Computed values

interstitial H in amorphous In-Ga-Zn oxide (In:Ga:Zn = 1:4:1), 174-atom sample no. 5 by HSE06 (relaxed in HSE06) + transition-state theory with r2SCAN prefactors (remark: a learned potential made the glass; the activation energy is too high, to judge by measurements) => log10 D (cm²/s) at 100 °C, q = +1 -20.1, log10 D (cm²/s) at 200 °C, q = +1 -16.1, log10 D (cm²/s) at 300 °C, q = +1 -13.4, log10 D (cm²/s) at 400 °C, q = +1 -11.6
HfSiO4 in I41/amd, Ti on Hf's site next to a vacancy of O, in its lowest form at each charge by DD-r2SCAN (remark: the supercell may bias an open shell's anisotropy; not checked against measurements) => sensitivity of the defect formation energy to biaxial tensile strain in the (001) plane, charge state +1, electron chemical potential at the VBM 11 meV/%, strain derivative of the defect formation energy for uniaxial stress along [100] (tensile strain positive), charge state +1, EF at the VBM, minimum over defect orientations -88 meV/%, upper limit over orientations of the formation energy vs. tensile strain slope, uniaxial stress along [100], charge +1, Fermi energy at the valence band edge 98 meV/%
SiO2(101) (α-cristobalite, 4.9 single silanols/nm²), loss peak (mostly the O-H stretch of weakly hydrogen-bonded OH bonded to Si) in the infrared difference spectrum (after less before, reacting groups only, field normal to the surface, 20 cm-1 line width) of the step O-SiMe3* + BCl3 → O-BCl2* + SiMe3Cl (earlier: SiMe3(NMe2) binds at O-H and loses NMe2 as HNMe2), cell area 1.6 nm² by r2SCAN+rVV10 (remark: not checked against measurements; the product may have lower forms) => magnitude of the negative IR difference peak per cell, as the intensity of one line of equal height 45 km/mol
gas-phase abstraction pathway from Ga(C2H5)3 + O to Ga(C2H4)(C2H5)2 + OH by ωB97X-D3(BJ) => Δ‡S at 298 K and 1 bar (triplet path, vs. separated reactants) -120.9 J/(mol K), zero-point vibrational energy (ZPVE) contribution to the enthalpy of activation from the isolated reactants on the triplet surface -12.9 kJ/mol
solid Sr(C13H22N)2 (C13H22N has SMILES Cc1c(C)c(CCN(C)C)[c-](C)c1C), molecular solid, space group: R-3c, formula units per primitive cell: 6, packing: hypothetical, from the Ba analog by rev-vdW-DF2 => average Sr–C bond length 2.834 Å, average Sr–N bond length 2.772 Å, nearest C–H distance between neighboring molecules 2.74 Å, closest approach of carbon atoms in different molecules 3.39 Å, closest approach of hydrogen atoms in different molecules 2.29 Å
reaction Ru(C2H5)(Cp)* → Ru(C2H5)* + (Cp)* on Ru(10-11) by harmonic transition-state theory on optB88-vdW//rev-vdW-DF2 (remark: the same calculation in rev-vdW-DF2 missed its lab check on barriers; the barrier may be too low, as DFT didn't follow the whole path) => log10(k_rev/s⁻¹) at 300 °C, per site at unit coverages 5.4
t-hafnia, cobalt interstitial by r2SCAN with HSE06 band edges (remark: a lower state may be missing) => ZPL position for electron capture by a center of charge +2 3.38 eV, lattice reorganization energy λ (e⁻ capture, initial q = +2) 1.20 eV, ⟨ħω⟩ (e⁻ capture, initial q = +2) 54 meV, lower bound on the Huang–Rhys factor S for electron capture in charge state +2 22.2, classical NMP barrier (e⁻ capture, initial charge state +2) 0.99 eV, luminescence band width at 300 K for capture of an electron by the defect with charge +2 0.68 eV
amorphous In-Ga-Zn oxide (In:Ga:Zn = 3:2:1), In atom (bonded to 6 O; 3.19 Å from the defect) at an O vacancy holding one H (charge +1; as H on metal; the missing O was bonded to 1 Ga and 3 Zn; nearest metals Ga at 1.8 Å, Zn at 2.1 Å, Zn at 2.4 Å, Zn at 2.5 Å and In at 3.2 Å) by LAK on r2SCAN geometries (remark: such values missed their lab check, which had only other elements; a learned potential made the glass) => ¹¹⁵In NMR quadrupolar coupling parameter C_Q 255 MHz